Calculated properties

formula & symmetry & case & functional & result \\
\hline
Ca5Pt4 & C2/m & +0.75% biaxial strain in the (001) plane & DFT-PBEsol & strain energy 0.616 meV per atom; average in-plane normal stress (+ tensile, − compressive) 0.600 GPa \\
orthorhombic ordered AgGe0.5Si0.5Te2 & Fmm2 & ε_[001] = -2%, uniaxial & DFT-r2SCAN & strain energy 1.026 meV per atom; stress along the uniaxial loading direction (positive for tension) -0.504 GPa \\
orthorhombic Ti-Fe-Co compound Ti2FeCo2 & Immm & ε_[001] = -2%, uniaxial & EAM (force field) & strain energy 2.504 meV per atom; stress along the uniaxial loading direction (positive for tension) -2.789 GPa \\
cubic sodium gold hafnium telluride (NaAu3HfTe4) & P-43m & under biaxial strain of +3.6% in the (001) plane & PET-MAD-S 1.6+D3(BJ) (machine-learned potential) & strain energy 11.68 meV per atom; average in-plane normal stress (+ tensile, − compressive) 1.616 GPa \\
Ag2HfS2Se & C2/m & +2% uniaxial strain along [010] & PET-OMat-S (machine-learned potential) & strain energy 1.662 meV per atom; stress along the uniaxial loading direction (positive for tension) 1.114 GPa \\
Bi8Te3 & R-3m & -2% uniaxial strain along [0001] & GFN1-xTB (tight binding) & strain energy 1.373 meV per atom; stress along the uniaxial loading direction (positive for tension) -0.668 GPa \\
Mg4TiSnO8 & P-1 & -1.5% biaxial strain in the (001) plane, other dimensions held & DFT-r2SCAN & strain energy 6.583 meV per atom; average in-plane normal stress (+ tensile, − compressive) -5.563 GPa \\
B1 CrC & - & under biaxial strain of -2% in the (001) plane & MACE-MPA-0 (machine-learned potential) & strain energy 13.52 meV per atom; average in-plane normal stress (+ tensile, − compressive) -14.54 GPa \\
Ca2Nb2SnGe & Cmcm & +1% uniaxial strain along [010], other dimensions held & SevenNet-l3i5 (machine-learned potential) & strain energy 0.629 meV per atom; stress along the uniaxial loading direction (positive for tension) 0.829 GPa \\
rhombohedral Rh-Ru-Al compound Rh2RuAl4 & R3m & under biaxial strain of +2% in the (0001) plane & PET-OMat-S (machine-learned potential) & strain energy 10.04 meV per atom; average in-plane normal stress (+ tensile, − compressive) 5.242 GPa \\
monoclinic C10H10Br2N2Pd & C2/m & under biaxial strain of -2% in the (100) plane & r2SCAN+rVV10 & strain energy 0.678 meV per atom; average in-plane normal stress (+ tensile, − compressive) -0.456 GPa \\
cubic Co-Al compound Co7Al & Fm-3m & under biaxial strain of +2.25% in the (001) plane & PET-OMat-S (machine-learned potential) & strain energy 5.184 meV per atom; average in-plane normal stress (+ tensile, − compressive) 2.950 GPa \\